Calculated properties

| Formula | Space group | Theory | Refractive index | Birefringence |
|---|---|---|---|---|
| CuIn3Ir2S8 | Imm2 | r²SCAN, of the electrons alone, at long wavelengths | 3.047 | 0.144 |
| BaAg2GeS4 | I-42m | r²SCAN, of the electrons alone, at long wavelengths | 2.451 | 0.218 |
| Na3Pb2Cl7 | Cm | PBEsol, of the electrons alone, at long wavelengths | 1.904 | 0.171 |
| TiGeO4 | I41md | r²SCAN, of the electrons alone, at long wavelengths | 2.360 | 0.135 |
| aluminogermanate sodalite Li4Al3Ge3O12I | - | r²SCAN, of the electrons alone, at long wavelengths | 1.632 | 0.000 |
| Sr5Ag2O8 | I4/mmm | r²SCAN, of the electrons alone, at long wavelengths | 2.130 | 0.316 |
| Ra3Ga3NbSi2O14 | P1 | r²SCAN, of the electrons alone, at long wavelengths | 1.850 | 0.051 |
| VO2F | P1 | r²SCAN, of the electrons alone, at long wavelengths | 2.141 | 0.409 |